Computed values

* alpha-cristobalite SiO2 (101) surface carrying 4.9 × 10¹⁴ single silanols/cm², band of the C-C stretch of CH3 bonded to C (mixed with the rock of CH3 bonded to C; the higher in wavenumber of 2 such; 2 modes per cell) at the reacting site after the step O-SiMe3* + [AlMe2(OiPr)]2 → O-Al2Me3(OiPr)2* + SiMe4 (earlier: SiMe3(NMe2) binds at O-H and loses NMe2 as HNMe2), supercell cross-section 1.6 nm²: r2SCAN+rVV10 (remark: the product may have lower forms) avg. bond length (stretching bonds) 1.514 angstrom, Cartesian spring constant between the bonded atoms along the internuclear axis 19.0 eV/Å², band composition (share of the assigned motion) 54 %
* bare amorphous InGaZnO4, band of the Al-O stretch of O bonded to Al, Ga and Zn (mixed with the Ga-O stretch of O bonded to Al, Ga and Zn; skeletal bend at Zn bonded to five O; one mode per cell) at the reacting site before the step AlMe2* → AlMe* + Me* (earlier: AlMe3 monomer dissociates at its bond to Me), 1.2 nm² cell: GGA-PBEsol (remark: one small patch, and a learned potential made the glass) avg. bond length (stretching bonds) 1.780 angstrom
* β-Si3N4(0001) surface terminated with 6.0 NH2 and 6.0 NH per nm², band of the N-H stretch of hydrogen-bonded NH bonded to Mo and Si (one mode per cell) at the reacting site after the step N-H* + Mo(NtBu)2(NMe2)2 → N-Mo(NtBu)2(NMe2)* + HNMe2, supercell cross-section 1.5 nm²: GGA-PBEsol (remark: the product may have lower forms) avg. bond length (stretching bonds) 1.043 angstrom
* bare (111)-oriented Ir, band of the Mo-Cl stretch of Cl bonded to Mo (one mode per cell) at the reacting site after the step MoO2Cl2 → MoO2Cl* + Cl*, supercell cross-section 1.0 nm²: r2SCAN+rVV10 (remark: the product may have lower forms) avg. bond length (stretching bonds) 2.256 angstrom, Cartesian spring constant between the bonded atoms along the internuclear axis 14.6 eV/Å², band composition (share of the assigned motion) 78 %
* H-saturated Si(100)-2×1 (two H per dimer, one on each Si), band of the symmetric N-C stretch of CH2 bonded to C and N (mixed with the antisymmetric Hf-N stretch of N bonded to two C and Hf; skeletal bend at N bonded to two C and Hf; the lower in wavenumber of 2 such; one mode per cell) at the reacting site after the step Si-H* + Hf(NEt2)4 → Si-Hf(NEt2)3* + HNEt2, supercell cross-section 1.2 nm²: r2SCAN+rVV10 (remark: the product may have lower forms) avg. bond length (stretching bonds) 1.452 angstrom, Cartesian spring constant between the bonded atoms along the internuclear axis 18.8 eV/Å², band composition (share of the assigned motion) 21 %
* AlN(10-10) with OH and H coadsorbed one per site on all first-layer Al and N atoms respectively, band of the symmetric Mo-O stretch of O bonded to Mo (one mode per cell) at the reacting site after the step O-H* + MoO2Cl2 → O-MoO2Cl* + HCl, supercell cross-section 0.9 nm²: rev-vdW-DF2 (remark: the product may have lower forms) avg. bond length (stretching bonds) 1.702 angstrom
* hydroxylated monoclinic HfO2(-111), with 2.3 terminal OH and 2.3 bridging OH per nm², band of the Mo-Cl stretch of Cl bonded to Mo (mixed with the Hf-O stretch of O bonded to Hf and Mo; one mode per cell) at the reacting site before the step O-MoO2Cl* + H2O → O-MoO2(OH)* + HCl (earlier: MoO2Cl2 binds at O-H and loses Cl as HCl), 1.3 nm² cell: rev-vdW-DF2 avg. bond length (stretching bonds) 2.274 angstrom